A recoiling N atom in Si2N2O (sinoite structure, axes c < b < a, bonded to 3 Si, 200-atom cell at 0 K, kicked along [0.24 -0.08 -1], 35° from pointing at a bonded neighbour, on a line that passes 1.0 Å from the Si atom 1.4 Å ahead, one trajectory after a recoil of 20.6 eV) was studied in r2SCAN molecular dynamics, where its kinetic energy of the primary knock-on atom at 2.67 fs equals 16.98 eV, its kinetic energy of the primary knock-on atom at 4.02 fs equals 13.02 eV, its kinetic energy of the primary knock-on atom at 5.46 fs equals 10.21 eV, its kinetic energy of the primary knock-on atom at 7.99 fs equals 9.83 eV, its kinetic energy of the primary knock-on atom at 11.83 fs equals 7.69 eV and its kinetic energy of the primary knock-on atom at 17.1 fs equals 3.84 eV.